formula & theory & remark & Schottky barrier height for electrons [eV] & Schottky barrier height for holes [eV] & measured \\
\hline
ScSi on diamond(110) & r2SCAN with HSE06 band edges & this method failed its lab check & 4.26 & 1.04 & - \\
β-Ga₂O₃(100) covered by MgIn & r2SCAN with HSE06 band edges & this method failed its lab check & 0.65 & 3.54 & - \\
TiO₂(101) [P4₂/mnm] with a cubic LaCd(111) overlayer & r2SCAN+rVV10 with HSE06 band edges & this method failed a lab check: a barrier's change between two metals on one substrate & 0.44 & 2.93 & - \\
Ge(110) covered by W & r2SCAN with HSE06 band edges & - & 0.49 & 0.16 & W on Ge: Schottky barrier for electrons = 0.48 eV (300 K) \\